Crystal; Space group; System; Functional; Remark; Result; measured
rock-salt columbium carbide; Fm-3m, No. 225; -; revPBE; -; "density of states within about 0.2 eV of the Fermi level 0.378 states/eV per atom; mean Fermi velocity 7.936 10⁵ m/s; shear modulus (Hill average) 199.2 GPa; Young's modulus (Hill average) 488.8 GPa; elastic constant C11 652.5 GPa; elastic constant C12 121.3 GPa"; shear modulus = 182 GPa, Young's modulus = 580 GPa, C11 = 620 GPa (rock salt, single crystal), C12 = 200 GPa (rock salt, single crystal)
tetragonal Sn2CuAgNi4; P4/mmm, No. 123; uniaxial strain ∥ [100]: -0.5%; GGA-PBEsol; -; "density of states within about 0.2 eV of the Fermi level 0.571 states/eV per atom; energy relative to the unstrained cell 0.027 meV/atom; uniaxial stress, positive in tension -0.217 GPa"; -
orthorhombic TiZrSi2; Cmmm, No. 65; -; GGA-PBE; -; density of states within about 0.2 eV of the Fermi level 0.565 states/eV per atom; -
Ni4GeSi3; R3; -1.2% uniaxial strain along [1-100]; GGA-PBE; -; "density of states within about 0.2 eV of the Fermi level 0.384 states/eV per atom; energy relative to the unstrained cell 0.665 meV/atom; uniaxial stress, positive in tension -1.701 GPa"; -
tetragonal PtIr; P4/mmm, No. 123; -; r²SCAN; -; "density of states within about 0.2 eV of the Fermi level 1.314 states/eV per atom; mean Fermi velocity 4.656 10⁵ m/s"; -
InBP2; P-3m1; on the lattice of ScBP2; r²SCAN; -; density of states within about 0.2 eV of the Fermi level 0.332 states/eV per atom; -
SiSn; P3m1; -; r²SCAN; -; density of states within about 0.2 eV of the Fermi level 0.150 states/eV per atom; -
hexagonal TaMoTe4; P-6m2, No. 187; -; GGA-PBE; -; density of states within about 0.2 eV of the Fermi level 0.530 states/eV per atom; -
hexagonal iron monoantimonide; P6_3/mmc, No. 194; -; r²SCAN; -; "density of states within about 0.2 eV of the Fermi level 1.256 states/eV per atom; mean Fermi velocity 2.487 10⁵ m/s; spin polarisation near the Fermi level -63.77 %; largest spin moment on one atom 2.514 μB"; -
trigonal Sn2CGe; P3m1, No. 156; -; LAK; -; density of states within about 0.2 eV of the Fermi level 0.083 states/eV per atom; -
L10 ZnNi; P4/mmm, No. 123; uniaxial strain ∥ [110]: +0.5%; GGA-PBE; -; "density of states within about 0.2 eV of the Fermi level 0.312 states/eV per atom; energy relative to the unstrained cell 0.110 meV/atom; uniaxial stress, positive in tension 0.510 GPa"; -
trigonal NbTaCN; P3m1, No. 156; uniaxial strain ∥ [0001]: -1.2%; GGA-PBEsol; -; "density of states within about 0.2 eV of the Fermi level 0.495 states/eV per atom; mean Fermi velocity 3.889 10⁵ m/s; energy relative to the unstrained cell 3.921 meV/atom; uniaxial stress, positive in tension -9.612 GPa"; -
trigonal Sn2TiS3Se3; P3m1, No. 156; pressure: 0.5 GPa; rev-vdW-DF2; -; density of states within about 0.2 eV of the Fermi level 0.106 states/eV per atom; -
cubic WBaO3; Pm-3m, No. 221; -; r2SCAN+rVV10; -; density of states within about 0.2 eV of the Fermi level 0.333 states/eV per atom; -
tetragonal cobalt distannide; I4/mcm, No. 140; +1.5% isotropic strain within the (001) plane; GGA-PBEsol; -; "density of states within about 0.2 eV of the Fermi level 0.491 states/eV per atom; energy relative to the unstrained cell 5.925 meV/atom; mean in-plane stress, positive in tension 3.558 GPa"; -
LaY; P-6m2; +3.6% biaxial strain in the (0001) plane; SCAN; doubtful; "density of states within about 0.2 eV of the Fermi level 1.863 states/eV per atom; energy relative to the unstrained cell 14.56 meV/atom"; -
hcp elemental magnesium; -; -2% isotropic strain within the (0001) plane; RPBE; -; "density of states within about 0.2 eV of the Fermi level 0.401 states/eV per atom; mean Fermi velocity 9.622 10⁵ m/s"; -
hexagonal VCrSe2Te2; P-6m2, No. 187; -; GGA-PBE; -; "density of states within about 0.2 eV of the Fermi level 0.848 states/eV per atom; spin polarisation near the Fermi level -16.90 %; largest spin moment on one atom 1.642 μB"; -
hexagonal erbium disilicide; -; uniaxial strain ∥ [0001]: +2%; r2SCAN+D4; doubtful; "density of states within about 0.2 eV of the Fermi level 1.061 states/eV per atom; mean Fermi velocity 2.007 10⁵ m/s"; -
Ni3Ag3Sn2; Amm2; -2% biaxial strain in the (001) plane; GGA-PBEsol; -; "density of states within about 0.2 eV of the Fermi level 0.576 states/eV per atom; energy relative to the unstrained cell 4.912 meV/atom; mean in-plane stress, positive in tension -2.439 GPa"; -
tetragonal AlGaNi6; P4/mmm, No. 123; pressure: 1.5 GPa; r²SCAN; -; "density of states within about 0.2 eV of the Fermi level 0.576 states/eV per atom; spin polarisation near the Fermi level -62.20 %; largest spin moment on one atom 0.335 μB"; -
orthorhombic Nb3TaC4; Pmmm, No. 47; -; GGA-PBE; -; density of states within about 0.2 eV of the Fermi level 0.346 states/eV per atom; -
cubic TlSc3B; Pm-3m, No. 221; pressure: 6 GPa; r²SCAN; -; density of states within about 0.2 eV of the Fermi level 0.819 states/eV per atom; -
cubic Sn2Au; Fm-3m, No. 225; at the lattice parameters of AuAl2; GGA-PBEsol; -; "density of states within about 0.2 eV of the Fermi level 0.479 states/eV per atom; mean Fermi velocity 9.215 10⁵ m/s"; -